Computed values

## sulvanite-type Cu3VTe4 (P-43m), temperature: 900, carriers: electrons, doping: 19
strained cells' stresses (r2SCAN+rVV10) results
P-wave modulus M as provided to AMSET: 67 GPa

## AcTaO₄ (Cmc2₁)
BSE on r2SCAN results
O K-edge XLD: 3.16 Mb
Bethe-Salpeter exciton binding energy Eb of the first O 1s absorption peak: 0.4 eV

## icosahedral boron arsenide (B₆As), (02-21) facet
r2SCAN+rVV10 results
remark: may be polar
surface energy: 3.0 J m-2

## GdZnAl (P6₃/mmc)
r²SCAN results
magnetic moment per atom: 2.5 μ_B/atom

## Cu₃ZnV₄O₁₄ (P1)
Boltzmann equation in r2SCAN+U results
κC/(κP + κC) at room temperature (r2SCAN+U phonon BTE): 42.50 %
average phonon linewidth-to-frequency ratio at room temperature from the Boltzmann transport equation with r2SCAN+U: 5.67 %

## Y₂GeO₅ (C2/c)
HSE06 results
ΔHf: -3.0 eV per atom

## ordered MgSnAs₁.₅P₀.₅(31-1) surface (C2)
r2SCAN+rVV10 results
surface energy: 0.8 J m-2

## B20 MnSi
optB86b-vdW results
computed Eg: 0.0 eV
experiment: band gap 0 eV (a metal, no gap)

## CuCdGaS₃ (Cm)
HSE06, of the electrons alone, at long wavelengths results
birefringence: 0.046
real part of the refractive index: 2.446

## LuAlO₃ perovskite
first-order quasi-harmonic phonons in HSE06 (with r2SCAN's k-mesh correction) results
HSE06 equilibrium volume at room temperature with phonon contributions: 10.05 Å³ per atom
degree of cancellation of the positive part of the thermal expansion by negative-γ phonon modes at room temperature with the HSE06 hybrid functional: 0.00 %

## Tb₂FeCo₂ (Cmce)
r²SCAN results
ΔHf: -0.1 eV per atom

## MgTe (F-43m), temperature: 300, mass of: Mg, mass: 112.4
Boltzmann equation in r2SCAN, with Mg's mass set to 112.4 results
directionally averaged κL at room temperature from the r2SCAN phonon BTE with one element's mass altered: 9.21 W m⁻¹ K⁻¹
r2SCAN Boltzmann-transport lattice thermal conductivity κl along the best-conducting direction at room temperature after mass substitution on one element: 9.21 W m⁻¹ K⁻¹
smallest principal component of the lattice thermal conductivity tensor at room temperature from the Boltzmann transport equation with r²SCAN and a modified mass for one element: 9.21 W m⁻¹ K⁻¹
lattice thermal conductivity anisotropy κ_max/κ_min at room temperature with one element's mass changed (BTE, r2SCAN): 1.00
isotopically pure average lattice thermal conductivity at room temperature (r2SCAN, BTE, one element's mass changed): 9.63 W m⁻¹ K⁻¹
mean phonon Γ/ω at room temperature (r2SCAN BTE, atomic mass of one species altered): 1.20 %

## LaY₃Mn₄Si₄ (P4mm)
r2SCAN+rVV10 results
density: 5.14 g/cm^3
ΔE vs. competing phases: 12 meV atom⁻¹
cohesive energy: 4.86 eV per atom
total density of states (TDOS) at EF: 0.37 per eV per atom

## ordered Cd₀.₅Zn₀.₅GeP₂(101) surface (I-4)
r²SCAN results
surface energy: 0.8 J m-2

## LiCrBr4 (P2/m)
r2SCAN+rVV10 results
mean atomic volume: 24 Å³ per atom

## Zr₅Te₄(120) surface (I4/m)
r²SCAN results
workfunction: 3.5 eV

## ordered SiTe₀.₅Se₀.₅ (R-3m)
r²SCAN results
magnetic moment per atom: 0.0 μ_B/atom

## Fe₉Ga₇O₂₄ (P1)
r2SCAN+U results
elastic shear modulus: 75 GPa
Young's modulus (Y): 199 GPa

## ordered PdIn₀.₅Ga₀.₅(20-23) surface (P6₃/mmc)
r²SCAN results
surface energy: 1.2 J m-2

## Zr₂TaC₂ (C2/m)
r²SCAN results
minimum over directions of the r2SCAN phonon-limited resistivity ρ at room temperature: 18.36 uOhm cm
ratio of the largest to the smallest principal resistivity calculated with r2SCAN: 2.01
phonon-limited resistivity at 77 K from the Ziman formula (r2SCAN): 2.53 uOhm cm
r2SCAN relative temperature coefficient of the electron-phonon resistivity, d(ln ρ)/dT, at room temperature: 0.434 % per K
Drude mean free time of electrons at room temperature from the r2SCAN functional: 24.8 fs
Drude plasma frequency calculated with r2SCAN: 2.82 eV

## KNdO₂ (R-3m)
r2SCANh results
εs: 15

## Ni₃PtGa₄(3-1-21) surface (R3), non-spin-polarized
r²SCAN results
surface energy: 1.5 J m-2

## BaMn₂(PO₄)₂ (R-3), temperature: 300, mass of: Ba, mass: 40.0
Boltzmann equation in r2SCAN+U, with Ba's mass set to 40 results
remark: without scattering by spins
directionally averaged κL at room temperature from the r2SCAN+U phonon BTE with one element's mass altered: 2.98 W m⁻¹ K⁻¹
largest eigenvalue of the κl tensor at room temperature (Peierls–Boltzmann equation, r2SCAN+U, mass of one species rescaled): 3.60 W m⁻¹ K⁻¹
κ_lat along the lowest-conductivity axis (T = 300 K, BTE, r²SCAN+U, mass of one atomic species changed): 1.73 W m⁻¹ K⁻¹
max/min anisotropy of κ_lat at room temperature from the r2SCAN+U phonon BTE with mass substitution on one element: 2.08
average isotopically pure lattice thermal conductivity at room temperature (BTE, r2SCAN+U, atomic mass of one element modified): 2.98 W m⁻¹ K⁻¹
lattice thermal conductivity along the a axis at room temperature from the Boltzmann transport equation using r²SCAN+U, with the mass of one element altered: 3.60 W m⁻¹ K⁻¹

## RuCu₂Ga₇ (P4/mnc)
r2SCAN, for the best-conducting or the mean polarisation results
remark: above a zero of ε1 at 1.23 eV that is too damped to count
lowest plasmon energy for the most conductive or the average polarisation: 14.98 eV

## RhTiSbO₆ (P312)
HSE06 results
computed smallest direct band-gap energy Eg,dir: 2.97 eV

## alpha-LiAlH₄
r²SCAN results
magnetic moment per atom: 0.0 μ_B/atom

## NdCdGa (P-62m)
r²SCAN results
ΔHf: -0.6 eV per atom

## TaMnP (Pnma)
r²SCAN results
ΔHf: -0.8 eV per atom

## CaPtO₃ (Cmcm)
r²SCAN results
incompressibility: 170 GPa

## Bi₃TeSe₆ (P2₁/m)
r2SCAN+rVV10 results
mean atomic volume: 30 Å³ per atom

## normal spinel MnGa₂O₄
Boltzmann equation in r2SCAN+U results
remark: without scattering by spins
lattice thermal conductivity anisotropy κ_max/κ_min at room temperature (r2SCAN+U, BTE): 1.00
r2SCAN+U BTE phonon thermal conductivity κph in the direction of poorest heat conduction at room temperature: 16.05 W m⁻¹ K⁻¹
average lattice thermal conductivity at room temperature (r2SCAN+U): 16.0 W m⁻¹ K⁻¹

## Ti3Sn (Cmcm), wavelength: 633, thickness: 10
PBEsol results
mean absorption cross section per unit volume of a small sphere in water at wavelengths from 400 to 700 nm: 14.8 μm² per μm³
mean absorption cross section per unit volume of a small sphere in water at wavelengths from 700 to 1350 nm: 5.3 μm² per μm³
mean interband contribution to Im ε between 800 and 2500 nm: 45.7